Calculated properties

crystal & space group & measured & theory & cohesive energy (E_coh) [eV atom⁻¹] \\
\hline
Mg2BN2Cl & C2/c & - & AFQMC & 4.768 \\
NaHSe & Cc & - & AFQMC & 2.728 \\
SiSe2 (silicon diselenide) & P-3m1, no. 164 & SiSe2 (phase not stated): cohesive energy 3.61 eV per atom (heats of formation) & AFQMC & 3.725 \\
B2KLiO4 & I-4, no. 82 & - & AFQMC & 5.479 \\
Li5PSe & P4/mmm, no. 123 & - & AFQMC & 3.080 \\
BaBrPSr & R3m, no. 160 & - & AFQMC & 3.908 \\
zinc-blende germanium carbide & F-43m, no. 216 & - & AFQMC & 5.463 \\
cubic diamond (carbon) & - & cohesive energy 711 kJ/mol (diamond, 0 K) & AFQMC & 7.518 \\